Simulation summary

gas-phase protonolysis TS for ReCl$_{5}$ + H$_{2}$O$_{2}$ → Re(OOH)Cl$_{4}$ + HCl, triplet PES
functional: ωB97X-D3(BJ)
Re-Cl distance (breaking bond): 2.55 Å
Re-Cl Mayer bond order (breaking bond): 0.53
H-O distance (breaking bond): 1.35 Å
H-O Mayer bond order (breaking bond): 0.28
Re-O distance (forming bond): 1.97 Å
Re-O Mayer bond order (forming bond): 0.88